DFT results

r2SCAN+rVV10 run on amorphous SiO₂ with 4.1 OH/nm², band of the antisymmetric N-C stretch of CH3 bonded to N (mixed with the rock of CH3 bonded to N; one mode per cell) at the reacting site after the step O-H* + O-Hf(C5H5)(NMe2)2* → (O)2Hf(C5H5)(NMe2)* + HNMe2 (earlier: HfCp(NMe2)3 binds at O-H and loses NMe2 as HNMe2), 1.5 nm² per periodic cell (remark: such values missed their lab check in r2SCAN+rVV10; one small patch, and a learned potential made the glass; the product may have lower forms) finished: harmonic frequency = 1138 cm⁻¹
r2SCAN+rVV10 run on hydroxylated α-Al₂O₃(0001) (15.3 bridging OH/nm²), band of the symmetric Si-Cl stretch of Cl bonded to Si (mixed with the motion of the slab's own bonds; skeletal bend at Si bonded to three Cl and O; one mode per cell) at the reacting site after the step O-H* + SiCl4 → O-SiCl3* + HCl, 1.4 nm² per periodic cell (remark: such values missed their lab check in r2SCAN+rVV10; the product may have lower forms; less sure, as it couples to atoms that were held) finished: harmonic frequency = 440 cm⁻¹, harmonic frequency with H replaced by D = 445 cm⁻¹
RPBE at r2SCAN's lattice run on InGaZnO₄ (space group P2/m), N(O) center, Ga and Zn ordered in rows, charge +4, C1 symmetry, local vibrational mode: the 2nd highest of 3 found about its light atoms, an asymmetric O-N-O stretch (remark: its lab check passed, but had no case like this; further local modes may be missing) finished: harmonic vibrational frequency = 896 cm⁻¹
r2SCAN+rVV10 run on H-terminated Si(100)-(2×1) (one H per dimer atom), band of the bend of SiH bonded to three Si (2 modes per cell) at the reacting site before the step Si-H* + Si(nPr)(OMe)3 → Si-Si(nPr)(OMe)2* + MeOH, 1.2 nm² per periodic cell finished: harmonic band position averaged over modes with intensities as weights = 619 cm⁻¹, harmonic frequency with H replaced by D = 458 cm⁻¹
RPBE at r2SCAN's lattice run on GaAs, Si(Ga)-Hᵢ associate, charge 0, C3v symmetry, local vibrational mode: the highest of 3, mainly a stretch of Si-H finished: ω_harm (64-site cell, 1 k-point) = 1850 cm⁻¹
RPBE at r2SCAN's lattice run on monoclinic HfO₂ (space group P2₁/c), Ca(Hf)-N(O) associate, charge +2, at a 3-fold site of O, C1 symmetry, local vibrational mode: the highest of 2 (remark: its lab check passed, but had no case like this) finished: harmonic vibrational frequency = 1031 cm⁻¹
r2SCAN run on HfZrO₄ (space group Pc), V(Zr)-Hᵢ associate, polar orthorhombic phase, Hf and Zr in alternate (001) planes, charge -1, C1 symmetry, local vibrational mode: the 2nd highest of 3, a bend or wag of H across its bond to O finished: harmonic vibrational frequency = 1024 cm⁻¹, harmonic LVM frequency with one ¹⁶O located 0.98 Å from the defect H replaced by ¹⁸O = 1020 cm⁻¹
ωB97X-D3(BJ) run on gaseous W(O)H2⁺, doublet, cation of: dihydridooxotungsten finished: harmonic frequency 1 of 6 (lowest to highest) = 542 cm⁻¹, harmonic frequency 2 of 6 (lowest to highest) = 703 cm⁻¹, harmonic frequency 3 of 6 (lowest to highest) = 710 cm⁻¹, harmonic frequency 4 of 6 (lowest to highest) = 1184 cm⁻¹, harmonic frequency 5 of 6 (lowest to highest) = 2140 cm⁻¹, harmonic frequency 6 of 6 (lowest to highest) = 2156 cm⁻¹